Simulation summary

crystal	system	theory	remark	result
aqueous conversion of [Sc(C5H7O2)(H2O)5]²⁺ (capped trigonal prismatic, singlet, ligand bound by 2 carbonyl O) to [Sc(C5H7O2)(H2O)4]²⁺ (octahedral, singlet, ligand bound by 2 carbonyl O)	balanced by liquid water; ligand, in any protonation state: acetylacetonate	LC-ωPBE-D3(BJ)/SMD//B3LYP-D4 with no outer waters	not checked against measurements	standard Gibbs energy difference (products − reactants) at 25 °C -9.6 kJ mol⁻¹
adsorbate-free W (110) facet	C atom (in C8H23N4Ti; bonded to 3 H and N; one of 6 alike) of reacted Ti(NMe2)4 (split into C8H23N4Ti (on W) and H (on W)), areal coverage of 0.88 per square nanometer	r²SCAN ΔSCF on r²SCAN+rVV10 geometries	its lab check passed, but had no case like this; other products may be lower; the hole is probably overscreened in this small cell; a charge-transfer final state, so the main line may lie higher	Fermi-referenced C 1s XPS binding energy calibrated to a single measured peak 286.45 eV
gas-phase DEA reaction HfOCl2 + e⁻ → HfCl2⁻ + O	-	r²SCAN-D4//ωB97X-D3(BJ)	not checked against measurements	reaction threshold energy from thermochemistry at 0 K 6.21 eV
dipolar dissociation (DD) channel e⁻ + Sr(O2CH)2 → [O2CH]⁻ + [Sr(O2CH)]⁺ + e⁻ (gas phase)	-	PBE0-D3(BJ)//ωB97X-D3(BJ)	not checked against measurements	reaction threshold energy from thermochemistry at 0 K 7.23 eV